{"compound": "a single Ir adatom at a close-packed step of Mo(110)", "method": "transition-state theory on RPBE with r2SCAN+rVV10's prefactor", "remark": "the same calculation in r2SCAN+rVV10 missed its lab check on barriers", "hopping rate per path along the step edge, at its foot, at 25 °C [s⁻¹]": 170, "hopping rate per path along the step edge, at its foot, at 100 °C [s⁻¹]": 18000, "hopping rate per path along the step edge, at its foot, at 250 °C [s⁻¹]": 3.6e+06, "hopping rate per path along the step edge, at its foot, at 400 °C [s⁻¹]": 6.8e+07}
{"compound": "pristine Al(111) surface", "system": "etch step CCl4(g) → CCl3 (near the surface, with no covalent bond to it) + Cl (on 1 Al) (CCl4 breaking its C-Cl bond), 1.10 nm² cell", "method": "rev-vdW-DF2//r2SCAN+rVV10", "remark": "not checked against measurements; the path was followed in a higher electronic state", "reaction energy from the separated reactants to the product [eV]": -0.96}
{"compound": "a-InZnO (In:Zn = 1:2)", "system": "Zn atom (neighbours O at 1.90, 1.92 and 1.96 Å; nearest metal In at 2.86 Å; 3.41 Å from the defect) at an O vacancy holding one H (charge 0; as H on metal; the missing O was bonded to 4 Zn; nearest metals Zn at 1.7 Å, Zn at 1.8 Å, Zn at 2.3 Å, Zn at 3.2 Å and Zn at 3.4 Å)", "method": "r2SCAN", "remark": "a learned potential made the glass; this form is never the stable one in HSE06", "integrated s spin density within the atom's PAW sphere [electrons]": -0.005, "p-orbital spin population in the atom's PAW sphere [electrons]": -0.001, "d contribution to the atomic spin moment inside the PAW sphere [electrons]": 0.018}
{"compound": "Ga vacancy near the buried interface between amorphous Al2O3 (top) and amorphous InGaZnO4 (bottom)", "system": "0.4 Å into the amorphous InGaZnO4 from interface 1", "method": "r2SCAN", "remark": "one site in one model; a metastable level in HSE06; the glass itself may hold the carrier; includes a wider rearrangement of the stack; the same calculation in HSE06 missed its lab check", "trap energy ET − EV for the +1/0 transition, with respect to the a-InGaZnO4 valence band [eV]": 1.47, "trap energy ET − EV for the 0/-1 transition, with respect to the a-InGaZnO4 valence band [eV]": 0.71}
{"compound": "m-HfO2", "system": "substitutional S impurity at the O site (S_O), charge +1, spin 1/2, on the O site with 3 Hf at a mean 2.08 Å, about C1 symmetry", "method": "DD-PBE0 on HSE06 geometries", "remark": "this charge is never the stable one", "total spin population on the Hf atoms [electrons]": 0.02, "total spin population on the O atoms [electrons]": 0.43, "total spin population on the S atoms [electrons]": 0.54}
{"compound": "zero-bias junction of w-AlN(0001) with O-terminated IrO2(100) on both sides", "system": "8 cation planes thick, rutile IrO2 strained to fit the film, single domain", "method": "PBEsol on r2SCAN+rVV10 geometries", "remark": "not checked against measurements; an electrode reconstructed; an interface reacted", "out-of-plane electric field Ez inside the film (negative if antiparallel to P) [MV/cm]": -1.3}
{"compound": "amorphous Si3N4", "system": "reaction Si-N + H2S → Si-SH + H-N of one molecule with one Si-N bond, at one 1.65 Å bond picked as typical, with the attacked Si bonded to 4 N, and the leaving N to 2 Si at an angle of 129° to the bond", "method": "PBE0-D3(BJ) on r2SCAN+rVV10 geometries", "remark": "not checked against measurements; a learned potential made the glass", "ΔE(free molecule + empty glass → pre-reaction complex) [eV]": 3.45}
{"compound": "amorphous In-Ga-Zn oxide (In:Ga:Zn = 4:1:1)", "system": "O atom (of those within 4 Å) whose 1s level changes most at an O vacancy (charge +2)", "method": "r2SCAN with a full core hole", "remark": "such values missed their lab check; a learned potential made the glass; some sites include a lasting rearrangement of the glass", "mean O K-edge absorption onset over the 3 sites bonded to 3 In (cross-section threshold 0.25 Mb, 1 eV broadening, calibrated to the measured ZnO peak) [eV]": 530.98, "16-site mean of the normalised first moment M1/M0 of the O K-edge XAS (528–548 eV integration window, 1 eV broadening, calibrated against the measured ZnO peak) [eV]": 538.37, "spectral centre of mass of the O K-edge absorption (528 to 548 eV, 1 eV smearing, calibrated using the measured peak of ZnO, minimum among 16 sites) [eV]": 538.00, "O K-edge absorption centroid (528–548 eV, 1 eV broadening, calibrated to the measured ZnO peak, maximum over 16 sites) [eV]": 538.95, "1σ scatter in the centre of gravity of the oxygen K-edge absorption among 16 sites [eV]": 0.27, "center of gravity of the O K-edge absorption between 528 and 548 eV, averaged over the 3 sites with 2 In and 1 Ga nearest neighbors (1 eV broadening, calibrated against the experimental ZnO peak) [eV]": 538.36}
{"compound": "free-standing (001) slab of polar orthorhombic (Pca21) Hf0.5Zr0.5O2 with 6 cation layers", "system": "polar axis c, Hf and Zr in alternate planes, with 1 × (O replaced by NH) on each face per 26 Å² cell, faces named by its polarization as cut", "method": "HSE06 on r2SCAN+rVV10 geometries", "remark": "not checked against measurements; the film left that phase as it relaxed, and what it became depends on the search", "excess energy normalised to surface area, averaged over both sides, taking the crystal and free NH3 and H2O at 0 K as zero [J/m2]": 1.974, "E − E_ref (ref.: bulk monoclinic P21/c with isolated NH3 and H2O at 0 K) [meV per cation]": 610.1}
{"compound": "amorphous InGaZnO4 quenched at 270 K/ps", "system": "O atom (neighbours Ga at 1.89 Å (which has 4 O), Ga at 1.97 Å (4 O), In at 2.16 Å (4 O); 2.27 Å from the defect) at an O vacancy (charge +2; the missing O was bonded to 2 In and 1 Ga; nearest metals Ga at 2.1 Å, In at 2.4 Å, In at 2.8 Å, Ga at 3.5 Å and In at 3.8 Å)", "method": "r2SCAN", "remark": "such values missed their lab check; a learned potential made the glass; includes a lasting rearrangement of the glass", "electric quadrupole coupling constant C_Q of the O-17 nucleus [MHz]": 3.52, "ηQ": 0.55}
{"compound": "freestanding (0001)-oriented film of wurtzite ZnO (P63mc, 2 cation layers thick)", "system": "2×2 cell, with 2 × (F⁻ added on the positive face and H⁺ added on the negative face) per 36 Å² cell", "method": "r2SCAN+rVV10", "remark": "not checked against measurements; sensitive to the arrangement of H", "vacuum level difference between the polar faces (positive minus negative) [eV]": 1.64}
{"compound": "vacancy-compensated Ba-doped HfO2 in the antipolar Pbca structure, 3.12% Ba on cation sites, 1.56% V_O on O sites", "system": "clamped to the polar phase's (111) plane at -1% biaxial strain, in its own lowest orientation, one quasi-random Hf31BaO63 cell", "method": "r2SCAN", "remark": "not checked against measurements", "energy relative to the polar orthorhombic Pca2_1 film [meV per formula unit]": -22.4}
{"compound": "CHCHCHCCHCO adsorbed on Ir(111)", "method": "rev-vdW-DF2", "remark": "this method missed its lab check", "E_f [CH4(g)/H2O(g)/H2(g) reference] [eV]": 5.59}
{"compound": "clean (111) facet of Cu2O", "system": "ordered monolayer of the thiol C7H8S (R-SH → RS* + H*, R = benzyl, H* on a surface anion), 3.23 molecules per nm², 1 per cell", "method": "rev-vdW-DF2", "remark": "not checked against measurements; a non-stoichiometric surface may be more stable; includes a rearrangement of the surface", "monolayer formation energy per molecule from the uncoated substrate and the vapor (negative values favorable) [eV]": -2.09, "grafting energy per unit area from the vapour onto the ungrafted surface (negative = favourable) [eV/nm²]": -6.7}
{"compound": "α-AlF3(01-12) at its sixfold site", "system": "ligand transfer F* + Hhfac → hfac* + HF, which hands hfac to a top Al atom (originally bonded to 6 F), 1.92 nm² cell", "method": "rev-vdW-DF2//r2SCAN+rVV10", "remark": "r2SCAN+rVV10 missed its lab check on barriers", "forward activation barrier starting from the adsorbed reactant [eV]": 1.47, "transition state energy with respect to the separated reactants [eV]": -0.04, "reverse barrier from the adsorbed products [eV]": 1.67}
{"compound": "amorphous In-Ga-Zn-O (In:Ga:Zn = 3:1:2)", "system": "O atom (bonded to 1 In and 2 Zn at 1.87 to 2.07 Å), defect-free, quenched sample 5", "method": "r2SCAN with semicore states", "remark": "such values missed their lab check; a learned potential made the glass", "electric quadrupole coupling constant C_Q of the O-17 nucleus [MHz]": 4.81}